{"formula": "one adsorbed Rh atom at an A-type step (square microfacet) of Rh(111) with an alternating Rh–Al step edge", "xc": "transition-state theory on r2SCAN+rVV10 with PBEsol's prefactor", "remark": "this method missed its lab check on barriers; the slab's magnetism may be an artefact; the added element's arrangement is assumed; the prefactor is assumed, and may be tenfold off", "rate per path of descending the step by exchange (25 °C) [s⁻¹]": 1.7e+08, "rate per path of descending the step by exchange (100 °C) [s⁻¹]": 1.1e+09, "rate per path of descending the step by exchange (250 °C) [s⁻¹]": 9.5e+09, "rate per path of descending the step by exchange (400 °C) [s⁻¹]": 3.1e+10}
{"formula": "single ruthenium adatom at the Sn-substituted A step (square microfacet) of Ru(0001), Sn in every third edge site", "xc": "transition-state theory on PBEsol", "remark": "the same calculation in r2SCAN+rVV10 missed its lab check on barriers; the adatom is metastable, as it's lower once it enters or rearranges the surface; functionals disagree on its spin; the added element's arrangement is assumed; the prefactor is assumed, and may be tenfold off", "rate per path of descending the step by exchange (25 °C) [s⁻¹]": 80000, "rate per path of descending the step by exchange (100 °C) [s⁻¹]": 2.7e+06, "rate per path of descending the step by exchange (250 °C) [s⁻¹]": 1.5e+08, "rate per path of descending the step by exchange (400 °C) [s⁻¹]": 1.4e+09}
{"formula": "isolated Cu adatom at an Mn-alloyed B-type step edge on Cu(111) (Mn in alternate edge sites)", "xc": "transition-state theory on RPBE with PBEsol's prefactor", "remark": "the same calculation in r2SCAN+rVV10 missed its lab check on barriers; the added element's arrangement is assumed; the prefactor is assumed, and may be tenfold off", "rate per path of descending the step by exchange (25 °C) [s⁻¹]": 3.6e+10, "rate per path of descending the step by exchange (100 °C) [s⁻¹]": 8e+10}